Simulation summary

- Ru diffusion in bulk bcc Mo: RPBE (remark: the same calculation in r2SCAN missed its lab check) activation energy including any defect formation 3.50 eV